First-principles data

Compound & Symmetry & System & Functional & Result & expt. \\
\hline
tetragonal Ta₃MnFe₂ & No. 123 & - & PET-OMat-S (machine-learned potential) & bulk modulus B_0 214 GPa & - \\
Cd3Sn2S2Te3 & R3m & - & r2SCAN & formation energy from the elements -0.40 eV atom⁻¹ & - \\
trigonal MoCo₃Si₅ & No. 156 & - & PBEsol & formation energy from the elements -0.50 eV atom⁻¹ & - \\
Fe3Pt2 & P-3m1 & - & PBEsol & net spin moment 1.96 μB/atom & - \\
trigonal CGe₁₃Si₂ & No. 156 & (0001) in-plane biaxial strain of +2%, no out-of-plane cell relaxation & HSE06 & calculated VBM–CBM gap 0.00 eV & - \\
cubic FeSi₂ & No. 225 & [110]–[001] shear strain: +3% & r2SCAN & density of states within about 0.2 eV of the Fermi energy 0.835 states/eV per atom; mean Fermi velocity ⟨v_F⟩ 4.217 10⁵ m/s; E_strain 1.694 meV per atom; σ_shear 1.414 GPa & - \\
tetragonal Zn₆CTeCl₆ & No. 123 & - & PBEsol & R(589 nm) 21.28 %; real part of the complex refractive index at 589 nm 2.547; Im(ñ) at 589 nm 0.602; real part of the complex refractive index at 193 nm 1.796; Im(ñ) at 193 nm 1.581 & - \\
HfGe7N8O4 & Imm2 & - & HSE06 & mass density 5.306 g/cm³; average nearest-neighbor distance 1.830 angstrom; lattice parameter a 5.225 angstrom; lattice constant b 10.44 angstrom; unit-cell edge length c 9.898 angstrom; average Ge-site bond length (5 nearest neighbors) 1.921 angstrom & - \\
BaPdLiGa & R3m & - & PBEsol & formation energy from the elements -0.50 eV atom⁻¹ & - \\
orthorhombic C₂H₃P & No. 36 & - & LDA & calculated VBM–CBM gap 2.67 eV & - \\
scheelite-type ZrSiO₄ & - & - & CAM-B3LYP & calculated direct band gap 9.523 eV & - \\
tetragonal Rb₃OsS₄ & No. 139 & - & PBEsol+SOC & density of states within about 0.2 eV of the Fermi energy 0.737 states/eV per atom; maximum local spin moment 0.207 μ_B; largest orbital moment magnitude on any atom 0.027 μ_B & - \\
trigonal MnScSb₂ & No. 164 & - & PET-OMat-S (machine-learned potential) & C44 67.05 GPa; polycrystalline Poisson's ratio ν (Hill average) 0.240; polycrystalline longitudinal sound velocity 4.210 km s⁻¹; transverse elastic wave velocity in the polycrystal 2.463 km s⁻¹; θ_D^el 287.2 K & - \\
rhombohedral MgLa₂ZrO₆ & No. 148 & - & GAM & formation energy from the elements -2.88 eV atom⁻¹ & - \\
tetragonal LiHg₂GaTe₄ & No. 121 & - & PET-OMat-S (machine-learned potential) & bulk modulus B_0 29 GPa & - \\
β-SnS & Cmcm & -1% biaxial strain in the (010) plane & GW (G₀W₀@r²SCAN) & calculated VBM–CBM gap 0.55 eV & unstrained SnS (Pnma): band gap 1.1 eV \\